Computed values

Compound & Case & Method & Remark & Result \\
\hline
bare TiN(100) & reaction [C6H13S]* + MoO2Cl2 → Cl* + [C6H13S]MoO2Cl at a full inhibitor layer of hexanethiol (bound by HexSH → C6H13S* + ½ H2; 5.6 per nm²), less one molecule per cell,, 1.78 nm² cell, gas at 10 Pa & transition-state theory on r²SCAN+rVV10 & not checked against measurements; a lower path may exist; from a constrained structure, not a true saddle; its electronic state is in doubt; the top may be a constrained point on the way into the layer; with estimated vibrations & log10 of the net rate per site in s⁻¹ at 250 °C, ignoring competing reactions -15.8; log10 of the net rate per site in s⁻¹ at 400 °C, ignoring competing reactions -9.0; log10 of the net rate per site in s⁻¹ at 550 °C, ignoring competing reactions -4.7 \\
gaseous TaO & name: tantalum monoxide & binary-encounter-Bethe (BEB) theory on Hartree-Fock orbitals with an ωB97M-V threshold & not checked against measurements; Hartree-Fock's electronic state may differ from DFT's & Maxwellian electron-impact ionization rate coefficient at T$_e$ = 2 eV 6.4e-16 m³/s; Maxwellian electron-impact ionization rate coefficient at T$_e$ = 3 eV 3.5e-15 m³/s; Maxwellian electron-impact ionization rate coefficient at T$_e$ = 5 eV 1.6e-14 m³/s; Maxwellian electron-impact ionization rate coefficient at T$_e$ = 10 eV 6.2e-14 m³/s \\
two-atom system of uncharged Fe and Pt in free space & lowest electronic state found, relative to the separate atoms & scalar-relativistic ωB97M-V & not checked against measurements & interaction energy at a separation of 0.7 Å 733.5 eV; interaction energy at a separation of 0.8 Å 414.9 eV; interaction energy at a separation of 0.9 Å 243.2 eV \\
hydroxylated α-cristobalite SiO$_2$(101) with 4.9 single silanols per nm² & reaction O-AlMe(OiPr)* + NH3 → O-Al(NH2)(OiPr)* + CH4 (co-reactant's ligand exchange; following O-H* + AlMe2(OiPr) → O-AlMe(OiPr)* + CH4; the grafted Al is bonded to one O and one OH of the surface), 1.63 nm² cell & RPBE//r²SCAN+rVV10 & r2SCAN+rVV10 missed its lab check on barriers & E$_a$ from the adsorbed state 1.70 eV; apparent barrier referenced to separated reactants 1.02 eV; barrier for the back reaction of the adsorbed products 1.57 eV \\